formula & space group & case & theory & remark & result \\
\hline
Pt2NiGe & Fmmm & - & HSE06 & doubtful: the average over energy may be far from the value at the Fermi level itself, and can even change the other way & N(E) within ~0.2 eV of E$_{F}$ 0.225 states/eV per atom \\
trigonal Au2 Ba1 La1 Sn2 & No. 164 & uniaxially strained by +1% along [0001] & HSE06 & - & N(E) within ~0.2 eV of E$_{F}$ 0.538 states/eV per atom \\
cubic Al1 Ir2 Ti1 & No. 225 & - & mBEEF & - & N(E) within ~0.2 eV of E$_{F}$ 1.141 states/eV per atom; mean Fermi speed 2.174 10⁵ m/s \\
rhombohedral C1 Ge3 & No. 166 & ε$_{biax}$ = +1.6% in the (0001) plane & TM & - & N(E) within ~0.2 eV of E$_{F}$ 0.067 states/eV per atom \\
cubic Co1 Cr2 & No. 227 & -1.5% biaxial (111) strain at constant perpendicular cell length & HSE06 & doubtful: the average over energy may be far from the value at the Fermi level itself, and can even change the other way & N(E) within ~0.2 eV of E$_{F}$ 0.470 states/eV per atom \\
Nb2BSb & P63/mmc & - & HISS & - & N(E) within ~0.2 eV of E$_{F}$ 0.246 states/eV per atom \\
MnP-type NiSi & No. 62 & uniaxial ε_[010] = +2.25%, ε$_{⊥}$ = 0 & rev-vdW-DF2 & - & N(E) within ~0.2 eV of E$_{F}$ 0.274 states/eV per atom; E$_{strain}$ 4.339 meV/atom; uniaxial stress (tension positive) 5.317 GPa \\
NiAl3 & Pmmm & - & optB88-vdW & - & N(E) within ~0.2 eV of E$_{F}$ 0.417 states/eV per atom \\
tetragonal I1 La1 O4 P2 & No. 123 & - & LDA & - & N(E) within ~0.2 eV of E$_{F}$ 0.208 states/eV per atom \\
rhombohedral Ge1 Pb2 Si7 & No. 160 & - & AM05 & - & N(E) within ~0.2 eV of E$_{F}$ 0.107 states/eV per atom \\
orthorhombic Al1 As1 In3 N3 & No. 25 & - & HSE06 & - & N(E) within ~0.2 eV of E$_{F}$ 0.096 states/eV per atom \\
trigonal Ga2 Ge2 La1 Y1 & No. 164 & - & HSEsol & - & N(E) within ~0.2 eV of E$_{F}$ 0.183 states/eV per atom \\